Simulation summary

When IrF4 (Fdd2) (-0.5% biaxial strain in the (100) plane) is calculated with r2SCAN, the longest Ir bond length in the first coordination shell is 2.019 Å and the strain perpendicular to the (100) plane is 0.509 %. When IrMn3Ag2 (Pm) (-2% biaxial strain in the (001) plane) is calculated with PBEsol, the longest Ir bond length in the first coordination shell is 2.972 Å and the strain perpendicular to the (001) plane is 2.666 %.